{"compound": "the reaction BCl2* → BCl* + Cl* on Mo(110)", "method": "RPBE//rev-vdW-DF2", "activation barrier from the adsorbed reactant [eV]": 0.06}
{"compound": "H loss from cyclo[C(CH₂CH₃)CH₂CH₂CH₂CH]* to the surface, giving cyclo[C(CH₂CH₃)CH₂CH₂CHCH]* + H*, on Ru(0001)", "method": "rev-vdW-DF2", "remark": "this method missed its lab check", "activation barrier from the adsorbed reactant [eV]": 0.23, "energy of the transition state relative to the gas-phase reactant [eV]": -1.37}